Computed values

LiSClO3 (space group P1) by r2SCAN → shear elastic modulus 4.2 GPa, Young's modulus E 10 GPa
tetragonal Tl5Se2Br (space group I4/mcm, #140) by HSE06+D3 → mean atomic volume 29 Å³ per atom
monoclinic RbVP2S7 (space group C2, #5) by r2SCAN+rVV10 → net magnetic moment μ 0.0 μ_B/atom
cubic silver palladium oxide (AgPd3O4) (space group Pm-3n, #223) by PBEsol → formation energy per atom -0.4 eV per atom
RbTiTaO5 (space group P21/m) by r2SCAN → mass per unit volume 5.24 g/cm3, energy above the convex hull of competing phases 15 meV/atom, crystal binding energy relative to isolated atoms 6.49 eV per atom
trigonal potassium lanthanum copper arsenide (KLaCu2As2) (space group P-3m1, #164) by r2SCAN → mean atomic volume 23 Å³ per atom
monoclinic Na2ZnGeO4 (space group Pc, #7), no spin by r2SCAN → mass per unit volume 3.89 g/cm3, crystal binding energy relative to isolated atoms 4.25 eV per atom
Pd2AgAs (space group P4/mmm) by r2SCAN → net magnetic moment μ 0.0 μ_B/atom
tetragonal barium manganese antimonide (BaMn2Sb2) (space group I4/mmm, #139) by a test of r2SCAN's magnetic order (no splitting calculated) → HSE06-calculated average altermagnetic (AM) splitting of opposite-spin bands 0.000 eV
monoclinic aluminium orthovanadate (space group P2/c, #13), no spin by r2SCAN → mass per unit volume 4.32 g/cm3, crystal binding energy relative to isolated atoms 6.07 eV per atom
tetragonal ordered MnSe0.5S0.5 (space group I-42d, #122) by HSE06 → calculated VBM–CBM gap 3.2 eV
hexagonal barium gold antimonide (BaAuSb) (space group P6_3/mmc, #194) by r2SCAN+rVV10 → shear elastic modulus 32 GPa, Young's modulus E 79 GPa
tetragonal hafnium ruthenium rhodium boride (Hf2Ru2Rh4B) (space group I4/mmm, #139) by r2SCAN → mass per unit volume 12.80 g/cm3, crystal binding energy relative to isolated atoms 6.68 eV per atom, total DOS at the Fermi energy 0.48 per eV per atom
UIrSi (space group Cmcm) by r2SCAN → net magnetic moment μ 0.0 μ_B/atom
rhombohedral magnesium manganese sulfide (MgMnS2) (space group R-3m, #166) by r2SCAN+rVV10 → largest local moment 4.36 μB, saturation magnetization 0.00 T, E(lowest non-FM order) − E(FM) -28 meV per magnetic atom
tetragonal manganese titanium nitride (MnTiN2) (space group I4_1/amd, #141) by r2SCAN → mass per unit volume 5.69 g/cm3, energy above the convex hull of competing phases 25 meV/atom, crystal binding energy relative to isolated atoms 5.61 eV per atom, total DOS at the Fermi energy 0.30 per eV per atom
cubic thallium niobium sulfide (Tl3NbS4) (space group I-43m, #217) by PBE → calculated VBM–CBM gap 2.5 eV [measured: optical gap 2.5 eV (optical transmittance edge)]
LiMnO2 (space group Pmmn), pair: Li Mn by a learned potential, in random cells that it relaxed and DFT didn't → E_ord (MLIP) 66 meV/atom
La2Ti2Sb2O3 (space group I4/mmm) by r2SCAN → mass per unit volume 6.27 g/cm3, crystal binding energy relative to isolated atoms 5.88 eV per atom, total DOS at the Fermi energy 0.247 per eV per atom
icosahedral boron arsenide (B6As) by r2SCAN+rVV10 → mass per unit volume 3.61 g/cm3, energy above the convex hull of competing phases -177 meV/atom, crystal binding energy relative to isolated atoms 6.05 eV per atom [measured: density 3.59 g/cm³ (boron carbide type, rhombohedral, 300 K, pycnometric)]
orthorhombic yttrium tritelluride (space group Cmcm, #63) by rev-vdW-DF2 → formation energy per atom -1.0 eV per atom
orthorhombic antimony(III) oxide fluoride (space group Aem2, #39) by r2SCAN → formation energy per atom -1.9 eV per atom
monoclinic cerium zirconium tantalum oxide (CeZrTaO6) (space group Cm, #8) by PBE → largest local moment 0.93 μB, saturation magnetization 0.09 T, E(lowest non-FM order) − E(FM) 0.0 meV per magnetic atom
rhombohedral intermetallic WFe4NiAl4 (space group R-3m, #166) by r2SCAN → largest local moment 0.93 μB, saturation magnetization 0.00 T, unsigned degree of spin polarisation at E_F 0.0 %, E(lowest non-FM order) − E(FM) -9 meV per magnetic atom